PBEsol gives the (111) face of orthorhombic MnB (manganese monoboride) (Cmcm, no. 63) a WF of 5.12 eV.